Simulation summary

CH3* on Si-terminated C54-TiSi2(111) with 3.7 preadsorbed N(CH3)2* per nm², 1.36 nm² cell
functional: rev-vdW-DF2
remark: this method missed its lab check on clean surfaces
adsorption energy (negative if bound): -1.95 eV
change in adsorption energy from the clean surface (positive if weaker): 0.23 eV